* V2W (P-3m1): HSE density of states within about 0.2 eV of the Fermi level 0.925 states/eV per atom, mean Fermi velocity 4.020 10⁵ m/s